DFT results

gas-phase reaction SiH3N(C(CH3)(NCH(CH3)2))(CH(CH3)2) → HiPr-amd + SiH2, HiPr-amd: N,N'-diisopropylacetamidine
functional: PBE0-D3(BJ)
remark: the same calculation in ωB97M-V missed its lab check on main-group barriers; the saddle lies below the separated products
ΔH‡_298 (single step): 127.1 kJ mol⁻¹
one-step entropy of activation (298 K, 1 bar): -9 J/(mol K)

the gas-phase reaction Sc(NMe2)3 + NH3 → Sc(NH2)(NMe2)2 + HNMe2
functional: r2SCAN-D4//PBE0-D3(BJ)
remark: not checked against measurements; the saddle lies below the separated products; the reactants first form a complex; the barrier from the reactants' complex may be much higher
ΔH^‡ at 298 K for one step, referenced to isolated reactants: -58.4 kJ mol⁻¹

gas-phase silylation reaction SiH2Cl2 + SiH4 → SiH3SiHCl2 + H2
functional: CCSD(T)//ωB97X-D3(BJ)
remark: not checked against measurements
ΔH‡(298 K) relative to separated reactants on the singlet surface: 286.5 kJ mol⁻¹

vapor-phase conversion of MoO2Br2 and SiCl4 into MoO2BrCl and SiBrCl3 by exchange of ligands
functional: PW6B95-D3(BJ)//ωB97X-D3(BJ)
remark: not checked against measurements
ΔH‡(298 K) relative to separated reactants on the singlet surface: 119.9 kJ mol⁻¹

gas-phase reaction Co(EtCp)2 → Co(EtCp)(CH3) + cyclo[C(CH2)CHCHCHCH]
functional: r2SCAN-D4//PBE0-D3(BJ)
remark: the same calculation in ωB97M-V missed its lab check on main-group barriers; the saddle lies below the separated products; a ground state's spin is unsure; a bond opens before this saddle, over an unknown barrier; the products need a change of spin
ΔH‡_298 (single step): 241.9 kJ mol⁻¹

gas-phase reaction HfCl4 + Si(OCH3)(OSiH3)3 → Hf(OSi(OSiH3)3)Cl3 + CH3Cl, second reactant: a molecular model of a methoxy group; surface modeled: silica
functional: ωB97M-V//ωB97X-D3(BJ)
remark: not checked against measurements; another of the model's groups binds in the highest saddle, which may lie too low
ΔH‡(298 K) relative to separated reactants on the singlet surface: 128.2 kJ mol⁻¹

gas-phase reaction Mo(NMe2)4 → MoH(NMe2)3 + MeN=CH2
functional: CCSD(T)//PBE0-D3(BJ)
remark: not checked against measurements; the saddle lies below the separated products; the products need a change of spin
ΔH^‡(298 K), single step: 107.0 kJ mol⁻¹

homogeneous gas-phase protolytic reaction between SnCl4 and N2H4 producing Sn(NH2NH)Cl3 and HCl
functional: PW6B95-D3(BJ)//ωB97X-D3(BJ)
remark: the same calculation in ωB97M-V missed its lab check on activation energies; the saddle lies below the separated products
ΔH‡(298 K) relative to separated reactants on the singlet surface: 53.5 kJ mol⁻¹

gas-phase reaction AlMe2(NHiPr) → AlMe2(NH2) + propene
functional: PBE0-D3(BJ)
remark: not checked against measurements
ΔH^‡(298 K), single step: 291.1 kJ mol⁻¹
activation entropy ΔS‡ at T = 298 K and p = 1 bar for a single step: -6 J/(mol K)

the gas-phase reaction Hf(CH3O)(MeCp)2(CH3) + Si(NH2)4 → Hf(CH3O)(MeCp)2(NH2) + Si(CH3)(NH2)3, second reactant: a molecular model of an amino group; surface modeled: silicon nitride
functional: ωB97M-V//ωB97X-D3(BJ)
remark: not checked against measurements; another of the model's groups binds in the highest saddle, which may lie too low; part of the path wasn't followed, so the barrier may be higher
ΔH‡(298 K) relative to separated reactants on the singlet surface: 96.7 kJ mol⁻¹

the gas-phase reaction SiF(CH3)3 → SiF(CH2)(CH3) + CH4
functional: ωB97M(2)//PBE0-D3(BJ)
remark: the same calculation in ωB97M-V missed its lab check on main-group barriers
ΔH‡_298 (single step): 373.2 kJ mol⁻¹

gas-phase reaction SiMe4 + H2O → SiMe3(OH) + CH4
functional: CCSD(T)//PBE0-D3(BJ)
remark: not checked against measurements; the barrier from the reactants' complex may be much higher
ΔH^‡ at 298 K for one step, referenced to isolated reactants: 205.3 kJ mol⁻¹